DFT results

Sb$_{4}$S$_{3}$Te$_{3}$ (space group P2/m, no. 10) | PBE+D3(BJ) | density 5.825 g/cm³ | mean distance to the nearest neighbour 2.768 Å | lattice constant a 6.875 Å | lattice constant b 4.080 Å | lattice constant c 9.948 Å | β of the conventional cell 99.33 °
CuAu-ordered Ga2AsSb (space group P-4m2) | PBEsol | density 5.458 g/cm³ | mean distance to the nearest neighbour 2.523 Å | lattice constant a 4.167 Å | lattice constant c 5.889 Å | mean distance from the Ga site to its 4 nearest neighbours 2.553 Å
Zn$_{2}$HgSe$_{3}$ (space group Immm, no. 71) | PBEsol | density 7.867 g/cm³ | mean distance to the nearest neighbour 2.626 Å | lattice constant a 3.817 Å | lattice constant b 5.405 Å | lattice constant c 11.63 Å | mean distance from the Hg site to its 6 nearest neighbours 2.804 Å
tungsten trisulfide (space group Pm$\bar{3}$m, no. 221), at 3 GPa | rev-vdW-DF2 | density 4.707 g/cm³ | mean distance to the nearest neighbour 2.311 Å | shortest distance from W to another atom 2.311 Å
AlTi$_{3}$Si$_{2}$ (space group P6$_{3}$/mmc, no. 194) | PBE | density 3.621 g/cm³ | mean distance to the nearest neighbour 2.546 Å | lattice constant a 3.474 Å | lattice constant c 19.90 Å | mean distance from the Si site to its 6 nearest neighbours 2.507 Å
Ba$_{2}$H$_{3}$NSe$_{6}$ (space group P$\bar{6}$2m, no. 189) | PBE | density 4.225 g/cm³ | mean distance to the nearest neighbour 1.931 Å | lattice constant a 8.664 Å | lattice constant c 4.628 Å | mean distance from the Se site to its first shell of neighbours 1.672 Å
TaSi$_{2}$C$_{3}$ (space group P3m1, no. 156) | PBE | density 6.418 g/cm³ | mean distance to the nearest neighbour 1.951 Å | lattice constant a 3.179 Å | lattice constant c 16.15 Å | mean distance from the Ta site to its 4 nearest neighbours 2.072 Å
rhombohedral antimony (space group R$\bar{3}$m, no. 166) | PBE | density 6.330 g/cm³ | mean distance to the nearest neighbour 2.951 Å | lattice constant a 4.379 Å | lattice constant c 11.54 Å | shortest distance from Sb to another atom 2.951 Å; vs expt.: density = 6.69 g/cm³ (300 K), a = 4.308 Å (grey, rhombohedral)
beta-Ni$_{3}$Sb (space group Fm$\bar{3}$m, no. 225) | PBE | density 9.472 g/cm³ | mean distance to the nearest neighbour 2.569 Å | lattice constant a 5.933 Å | shortest distance from Ni to another atom 2.569 Å; vs expt.: a = 5.96 Å (Fe3Al type (D0_3))
TaNb3P4 (space group Cc), Cc order with 38% unlike pairs | PBEsol | density 7.791 g/cm³ | mean distance to the nearest neighbour 2.517 Å | lattice constant a 9.373 Å | lattice constant b 9.374 Å | lattice constant c 6.127 Å | β of the conventional cell 112.5 °
Zn5Se2Te3 (space group R3m) | PBEsol | density 5.605 g/cm³ | mean distance to the nearest neighbour 2.515 Å | lattice constant a 4.176 Å | lattice constant c 51.07 Å | mean distance from the Zn site to its 4 nearest neighbours 2.557 Å
Ga$_{2}$InN$_{2}$As (space group P3m1, no. 156), at 6 GPa | r²SCAN | density 6.600 g/cm³ | mean distance to the nearest neighbour 2.046 Å | mean distance from the N site to its 4 nearest neighbours 1.945 Å